K<sub>2</sub>O<sub>2</sub> (space group Cmce) by r2SCAN → vibrational free energy F<sub>vib</sub> at T = 50 K 43 meV atom⁻¹, vibrational free energy F<sub>vib</sub> at T = 100 K 40 meV atom⁻¹, vibrational free energy F<sub>vib</sub> at T = 200 K 25 meV atom⁻¹, vibrational free energy F<sub>vib</sub> at T = 298 K -1 meV atom⁻¹, vibrational free energy F<sub>vib</sub> at T = 600 K -120 meV atom⁻¹, vibrational free energy F<sub>vib</sub> at T = 1000 K -335 meV atom⁻¹
BaZnCr2O8 (space group R-3) by r2SCAN → vibrational free energy F<sub>vib</sub> at T = 50 K 72 meV atom⁻¹, vibrational free energy F<sub>vib</sub> at T = 100 K 70 meV atom⁻¹, vibrational free energy F<sub>vib</sub> at T = 200 K 58 meV atom⁻¹, vibrational free energy F<sub>vib</sub> at T = 298 K 39 meV atom⁻¹, vibrational free energy F<sub>vib</sub> at T = 600 K -54 meV atom⁻¹, vibrational free energy F<sub>vib</sub> at T = 1000 K -231 meV atom⁻¹
Fe3Ga4 (space group C2/m) by r2SCAN → vibrational free energy F<sub>vib</sub> at T = 50 K 32 meV atom⁻¹, vibrational free energy F<sub>vib</sub> at T = 100 K 29 meV atom⁻¹, vibrational free energy F<sub>vib</sub> at T = 200 K 12 meV atom⁻¹, vibrational free energy F<sub>vib</sub> at T = 298 K -17 meV atom⁻¹, vibrational free energy F<sub>vib</sub> at T = 600 K -146 meV atom⁻¹, vibrational free energy F<sub>vib</sub> at T = 1000 K -377 meV atom⁻¹
Ga<sub>2</sub>Te<sub>3</sub> (space group Cc) by r2SCAN+rVV10 → vibrational free energy F<sub>vib</sub> at T = 50 K 22 meV atom⁻¹, vibrational free energy F<sub>vib</sub> at T = 100 K 15 meV atom⁻¹, vibrational free energy F<sub>vib</sub> at T = 200 K -12 meV atom⁻¹, vibrational free energy F<sub>vib</sub> at T = 298 K -50 meV atom⁻¹, vibrational free energy F<sub>vib</sub> at T = 600 K -211 meV atom⁻¹, vibrational free energy F<sub>vib</sub> at T = 1000 K -485 meV atom⁻¹
V<sub>2</sub>Se<sub>9</sub> (space group C2/c) by r2SCAN+rVV10 → vibrational free energy F<sub>vib</sub> at T = 50 K 30 meV atom⁻¹, vibrational free energy F<sub>vib</sub> at T = 100 K 25 meV atom⁻¹, vibrational free energy F<sub>vib</sub> at T = 200 K 4 meV atom⁻¹, vibrational free energy F<sub>vib</sub> at T = 298 K -28 meV atom⁻¹, vibrational free energy F<sub>vib</sub> at T = 600 K -170 meV atom⁻¹, vibrational free energy F<sub>vib</sub> at T = 1000 K -417 meV atom⁻¹
Cr (space group Pm-3n) by r2SCAN → vibrational free energy F<sub>vib</sub> at T = 50 K 47 meV atom⁻¹, vibrational free energy F<sub>vib</sub> at T = 100 K 46 meV atom⁻¹, vibrational free energy F<sub>vib</sub> at T = 200 K 37 meV atom⁻¹, vibrational free energy F<sub>vib</sub> at T = 298 K 18 meV atom⁻¹, vibrational free energy F<sub>vib</sub> at T = 600 K -80 meV atom⁻¹, vibrational free energy F<sub>vib</sub> at T = 1000 K -268 meV atom⁻¹
TaN (space group I4<sub>1</sub>md) by r2SCAN → vibrational free energy F<sub>vib</sub> at T = 50 K 70 meV atom⁻¹, vibrational free energy F<sub>vib</sub> at T = 100 K 69 meV atom⁻¹, vibrational free energy F<sub>vib</sub> at T = 200 K 62 meV atom⁻¹, vibrational free energy F<sub>vib</sub> at T = 298 K 48 meV atom⁻¹, vibrational free energy F<sub>vib</sub> at T = 600 K -31 meV atom⁻¹, vibrational free energy F<sub>vib</sub> at T = 1000 K -191 meV atom⁻¹
Ba<sub>3</sub>B<sub>2</sub>Se<sub>6</sub> (space group C2/m) by r2SCAN+rVV10 → vibrational free energy F<sub>vib</sub> at T = 50 K 35 meV atom⁻¹, vibrational free energy F<sub>vib</sub> at T = 100 K 28 meV atom⁻¹, vibrational free energy F<sub>vib</sub> at T = 200 K 2 meV atom⁻¹, vibrational free energy F<sub>vib</sub> at T = 298 K -34 meV atom⁻¹, vibrational free energy F<sub>vib</sub> at T = 600 K -185 meV atom⁻¹, vibrational free energy F<sub>vib</sub> at T = 1000 K -444 meV atom⁻¹
MgBeSi<sub>2</sub>P<sub>4</sub> (space group I-4) by r2SCAN → vibrational free energy F<sub>vib</sub> at T = 50 K 61 meV atom⁻¹, vibrational free energy F<sub>vib</sub> at T = 100 K 60 meV atom⁻¹, vibrational free energy F<sub>vib</sub> at T = 200 K 52 meV atom⁻¹, vibrational free energy F<sub>vib</sub> at T = 298 K 36 meV atom⁻¹, vibrational free energy F<sub>vib</sub> at T = 600 K -50 meV atom⁻¹, vibrational free energy F<sub>vib</sub> at T = 1000 K -220 meV atom⁻¹
PbIBr (space group Pnma) by r2SCAN+rVV10 → vibrational free energy F<sub>vib</sub> at T = 50 K 11 meV atom⁻¹, vibrational free energy F<sub>vib</sub> at T = 100 K 0.0 meV atom⁻¹, vibrational free energy F<sub>vib</sub> at T = 200 K -38 meV atom⁻¹, vibrational free energy F<sub>vib</sub> at T = 298 K -88 meV atom⁻¹, vibrational free energy F<sub>vib</sub> at T = 600 K -286 meV atom⁻¹, vibrational free energy F<sub>vib</sub> at T = 1000 K -610 meV atom⁻¹
Nb5Ga4 (space group P63/mcm) by r2SCAN → vibrational free energy F<sub>vib</sub> at T = 50 K 33 meV atom⁻¹, vibrational free energy F<sub>vib</sub> at T = 100 K 31 meV atom⁻¹, vibrational free energy F<sub>vib</sub> at T = 200 K 14 meV atom⁻¹, vibrational free energy F<sub>vib</sub> at T = 298 K -13 meV atom⁻¹, vibrational free energy F<sub>vib</sub> at T = 600 K -139 meV atom⁻¹, vibrational free energy F<sub>vib</sub> at T = 1000 K -365 meV atom⁻¹
FrAs<sub>4</sub>O<sub>6</sub>Cl (space group P6/mmm) by r2SCAN+rVV10 → vibrational free energy F<sub>vib</sub> at T = 50 K 57 meV atom⁻¹, vibrational free energy F<sub>vib</sub> at T = 100 K 53 meV atom⁻¹, vibrational free energy F<sub>vib</sub> at T = 200 K 36 meV atom⁻¹, vibrational free energy F<sub>vib</sub> at T = 298 K 12 meV atom⁻¹, vibrational free energy F<sub>vib</sub> at T = 600 K -101 meV atom⁻¹, vibrational free energy F<sub>vib</sub> at T = 1000 K -307 meV atom⁻¹
CoPO<sub>4</sub> (space group C222<sub>1</sub>) by r2SCAN+U → vibrational free energy F<sub>vib</sub> at T = 50 K 88 meV atom⁻¹, vibrational free energy F<sub>vib</sub> at T = 100 K 85 meV atom⁻¹, vibrational free energy F<sub>vib</sub> at T = 200 K 75 meV atom⁻¹, vibrational free energy F<sub>vib</sub> at T = 298 K 59 meV atom⁻¹, vibrational free energy F<sub>vib</sub> at T = 600 K -23 meV atom⁻¹, vibrational free energy F<sub>vib</sub> at T = 1000 K -184 meV atom⁻¹
SrBiCuS<sub>3</sub> (space group P2<sub>1</sub>/m) by r2SCAN → vibrational free energy F<sub>vib</sub> at T = 50 K 27 meV atom⁻¹, vibrational free energy F<sub>vib</sub> at T = 100 K 21 meV atom⁻¹, vibrational free energy F<sub>vib</sub> at T = 200 K -1 meV atom⁻¹, vibrational free energy F<sub>vib</sub> at T = 298 K -35 meV atom⁻¹, vibrational free energy F<sub>vib</sub> at T = 600 K -182 meV atom⁻¹, vibrational free energy F<sub>vib</sub> at T = 1000 K -437 meV atom⁻¹
PtS (space group P4<sub>2</sub>/m) by r2SCAN → vibrational free energy F<sub>vib</sub> at T = 50 K 45 meV atom⁻¹, vibrational free energy F<sub>vib</sub> at T = 100 K 42 meV atom⁻¹, vibrational free energy F<sub>vib</sub> at T = 200 K 27 meV atom⁻¹, vibrational free energy F<sub>vib</sub> at T = 298 K 3 meV atom⁻¹, vibrational free energy F<sub>vib</sub> at T = 600 K -111 meV atom⁻¹, vibrational free energy F<sub>vib</sub> at T = 1000 K -319 meV atom⁻¹
Ag<sub>5</sub>PS<sub>4</sub>Cl<sub>2</sub> (space group Amm2) by r2SCAN → vibrational free energy F<sub>vib</sub> at T = 50 K 29 meV atom⁻¹, vibrational free energy F<sub>vib</sub> at T = 100 K 22 meV atom⁻¹, vibrational free energy F<sub>vib</sub> at T = 200 K -5 meV atom⁻¹, vibrational free energy F<sub>vib</sub> at T = 298 K -42 meV atom⁻¹, vibrational free energy F<sub>vib</sub> at T = 600 K -199 meV atom⁻¹, vibrational free energy F<sub>vib</sub> at T = 1000 K -465 meV atom⁻¹
Cs2Pt3S4 (space group Fmmm) by r2SCAN+rVV10 → vibrational free energy F<sub>vib</sub> at T = 50 K 31 meV atom⁻¹, vibrational free energy F<sub>vib</sub> at T = 100 K 25 meV atom⁻¹, vibrational free energy F<sub>vib</sub> at T = 200 K 2 meV atom⁻¹, vibrational free energy F<sub>vib</sub> at T = 298 K -32 meV atom⁻¹, vibrational free energy F<sub>vib</sub> at T = 600 K -178 meV atom⁻¹, vibrational free energy F<sub>vib</sub> at T = 1000 K -431 meV atom⁻¹
KClO4 (space group Pnma) by r2SCAN → vibrational free energy F<sub>vib</sub> at T = 50 K 82 meV atom⁻¹, vibrational free energy F<sub>vib</sub> at T = 100 K 78 meV atom⁻¹, vibrational free energy F<sub>vib</sub> at T = 200 K 63 meV atom⁻¹, vibrational free energy F<sub>vib</sub> at T = 298 K 41 meV atom⁻¹, vibrational free energy F<sub>vib</sub> at T = 600 K -60 meV atom⁻¹, vibrational free energy F<sub>vib</sub> at T = 1000 K -245 meV atom⁻¹
Li<sub>3</sub>LaBi<sub>2</sub> (space group P-3m1) by r2SCAN → vibrational free energy F<sub>vib</sub> at T = 50 K 32 meV atom⁻¹, vibrational free energy F<sub>vib</sub> at T = 100 K 26 meV atom⁻¹, vibrational free energy F<sub>vib</sub> at T = 200 K 5 meV atom⁻¹, vibrational free energy F<sub>vib</sub> at T = 298 K -28 meV atom⁻¹, vibrational free energy F<sub>vib</sub> at T = 600 K -169 meV atom⁻¹, vibrational free energy F<sub>vib</sub> at T = 1000 K -416 meV atom⁻¹
Ba<sub>3</sub>Nb<sub>2</sub>O<sub>2</sub>(PO<sub>4</sub>)<sub>4</sub> (space group P-1) by r2SCAN → vibrational free energy F<sub>vib</sub> at T = 50 K 83 meV atom⁻¹, vibrational free energy F<sub>vib</sub> at T = 100 K 81 meV atom⁻¹, vibrational free energy F<sub>vib</sub> at T = 200 K 70 meV atom⁻¹, vibrational free energy F<sub>vib</sub> at T = 298 K 52 meV atom⁻¹, vibrational free energy F<sub>vib</sub> at T = 600 K -35 meV atom⁻¹, vibrational free energy F<sub>vib</sub> at T = 1000 K -202 meV atom⁻¹
Nb<sub>2</sub>BN (space group Cmcm) by r2SCAN → vibrational free energy F<sub>vib</sub> at T = 50 K 71 meV atom⁻¹, vibrational free energy F<sub>vib</sub> at T = 100 K 70 meV atom⁻¹, vibrational free energy F<sub>vib</sub> at T = 200 K 63 meV atom⁻¹, vibrational free energy F<sub>vib</sub> at T = 298 K 49 meV atom⁻¹, vibrational free energy F<sub>vib</sub> at T = 600 K -29 meV atom⁻¹, vibrational free energy F<sub>vib</sub> at T = 1000 K -188 meV atom⁻¹
ZnAl10O16 (space group R3m) by r2SCAN → vibrational free energy F<sub>vib</sub> at T = 50 K 91 meV atom⁻¹, vibrational free energy F<sub>vib</sub> at T = 100 K 90 meV atom⁻¹, vibrational free energy F<sub>vib</sub> at T = 200 K 87 meV atom⁻¹, vibrational free energy F<sub>vib</sub> at T = 298 K 78 meV atom⁻¹, vibrational free energy F<sub>vib</sub> at T = 600 K 19 meV atom⁻¹, vibrational free energy F<sub>vib</sub> at T = 1000 K -110 meV atom⁻¹
SrSbF<sub>5</sub> (space group Pbcm) by r2SCAN → vibrational free energy F<sub>vib</sub> at T = 50 K 42 meV atom⁻¹, vibrational free energy F<sub>vib</sub> at T = 100 K 39 meV atom⁻¹, vibrational free energy F<sub>vib</sub> at T = 200 K 23 meV atom⁻¹, vibrational free energy F<sub>vib</sub> at T = 298 K -3 meV atom⁻¹, vibrational free energy F<sub>vib</sub> at T = 600 K -121 meV atom⁻¹, vibrational free energy F<sub>vib</sub> at T = 1000 K -337 meV atom⁻¹
ZnIn<sub>2</sub>TeS<sub>3</sub> (space group P2/m) by r2SCAN+rVV10 → vibrational free energy F<sub>vib</sub> at T = 50 K 31 meV atom⁻¹, vibrational free energy F<sub>vib</sub> at T = 100 K 26 meV atom⁻¹, vibrational free energy F<sub>vib</sub> at T = 200 K 5 meV atom⁻¹, vibrational free energy F<sub>vib</sub> at T = 298 K -26 meV atom⁻¹, vibrational free energy F<sub>vib</sub> at T = 600 K -165 meV atom⁻¹, vibrational free energy F<sub>vib</sub> at T = 1000 K -409 meV atom⁻¹
BaDyCuTe<sub>3</sub> (space group Cmcm) by r2SCAN+rVV10 → vibrational free energy F<sub>vib</sub> at T = 50 K 17 meV atom⁻¹, vibrational free energy F<sub>vib</sub> at T = 100 K 9 meV atom⁻¹, vibrational free energy F<sub>vib</sub> at T = 200 K -22 meV atom⁻¹, vibrational free energy F<sub>vib</sub> at T = 298 K -64 meV atom⁻¹, vibrational free energy F<sub>vib</sub> at T = 600 K -238 meV atom⁻¹, vibrational free energy F<sub>vib</sub> at T = 1000 K -530 meV atom⁻¹
Ba2Hf3S8 (space group C2/m) by r2SCAN+rVV10 → vibrational free energy F<sub>vib</sub> at T = 50 K 34 meV atom⁻¹, vibrational free energy F<sub>vib</sub> at T = 100 K 29 meV atom⁻¹, vibrational free energy F<sub>vib</sub> at T = 200 K 10 meV atom⁻¹, vibrational free energy F<sub>vib</sub> at T = 298 K -20 meV atom⁻¹, vibrational free energy F<sub>vib</sub> at T = 600 K -153 meV atom⁻¹, vibrational free energy F<sub>vib</sub> at T = 1000 K -389 meV atom⁻¹
Na2S4O6·2H2O (space group C2) by r2SCAN → vibrational free energy F<sub>vib</sub> at T = 50 K 128 meV atom⁻¹, vibrational free energy F<sub>vib</sub> at T = 100 K 126 meV atom⁻¹, vibrational free energy F<sub>vib</sub> at T = 200 K 115 meV atom⁻¹, vibrational free energy F<sub>vib</sub> at T = 298 K 97 meV atom⁻¹, vibrational free energy F<sub>vib</sub> at T = 600 K 13 meV atom⁻¹, vibrational free energy F<sub>vib</sub> at T = 1000 K -148 meV atom⁻¹
SrPt<sub>2</sub>O<sub>6</sub> (space group P-31m) by r2SCAN → vibrational free energy F<sub>vib</sub> at T = 50 K 66 meV atom⁻¹, vibrational free energy F<sub>vib</sub> at T = 100 K 63 meV atom⁻¹, vibrational free energy F<sub>vib</sub> at T = 200 K 53 meV atom⁻¹, vibrational free energy F<sub>vib</sub> at T = 298 K 34 meV atom⁻¹, vibrational free energy F<sub>vib</sub> at T = 600 K -57 meV atom⁻¹, vibrational free energy F<sub>vib</sub> at T = 1000 K -234 meV atom⁻¹
Nb<sub>4</sub>CoP (space group P4/mcc) by r2SCAN → vibrational free energy F<sub>vib</sub> at T = 50 K 37 meV atom⁻¹, vibrational free energy F<sub>vib</sub> at T = 100 K 35 meV atom⁻¹, vibrational free energy F<sub>vib</sub> at T = 200 K 20 meV atom⁻¹, vibrational free energy F<sub>vib</sub> at T = 298 K -5 meV atom⁻¹, vibrational free energy F<sub>vib</sub> at T = 600 K -123 meV atom⁻¹, vibrational free energy F<sub>vib</sub> at T = 1000 K -339 meV atom⁻¹
Sm<sub>3</sub>ReO<sub>7</sub> (space group Amm2) by r2SCAN → vibrational free energy F<sub>vib</sub> at T = 50 K 59 meV atom⁻¹, vibrational free energy F<sub>vib</sub> at T = 100 K 57 meV atom⁻¹, vibrational free energy F<sub>vib</sub> at T = 200 K 45 meV atom⁻¹, vibrational free energy F<sub>vib</sub> at T = 298 K 26 meV atom⁻¹, vibrational free energy F<sub>vib</sub> at T = 600 K -72 meV atom⁻¹, vibrational free energy F<sub>vib</sub> at T = 1000 K -257 meV atom⁻¹
CoGaRhO<sub>4</sub> (space group P4<sub>1</sub>22) by r2SCAN+U → vibrational free energy F<sub>vib</sub> at T = 50 K 71 meV atom⁻¹, vibrational free energy F<sub>vib</sub> at T = 100 K 70 meV atom⁻¹, vibrational free energy F<sub>vib</sub> at T = 200 K 63 meV atom⁻¹, vibrational free energy F<sub>vib</sub> at T = 298 K 49 meV atom⁻¹, vibrational free energy F<sub>vib</sub> at T = 600 K -28 meV atom⁻¹, vibrational free energy F<sub>vib</sub> at T = 1000 K -186 meV atom⁻¹
AgPtF<sub>6</sub> (space group P-1) by r2SCAN → vibrational free energy F<sub>vib</sub> at T = 50 K 51 meV atom⁻¹, vibrational free energy F<sub>vib</sub> at T = 100 K 48 meV atom⁻¹, vibrational free energy F<sub>vib</sub> at T = 200 K 33 meV atom⁻¹, vibrational free energy F<sub>vib</sub> at T = 298 K 9 meV atom⁻¹, vibrational free energy F<sub>vib</sub> at T = 600 K -102 meV atom⁻¹, vibrational free energy F<sub>vib</sub> at T = 1000 K -306 meV atom⁻¹